Calculated properties

GGA-PBEsol gives In3Nb2HfTi6 (space group Cmmm, #65) ((001) in-plane biaxial strain of +2.4%, no out-of-plane cell relaxation) (remark: without LO-TO splitting) an ω_max(Γ) of 231 1/cm.
LAK gives HfAl2PbSe6 (space group R-3, #148) an atomic volume of 27.5 A^3/atom.
mBEEF gives Mg5CaP4 (space group P-3m1, #164) a conduction-band effective mass of 0.48 m₀.
GAM predicts that Ti3NbPdPt (space group I4/mmm) has an E_f of -0.36 eV per atom.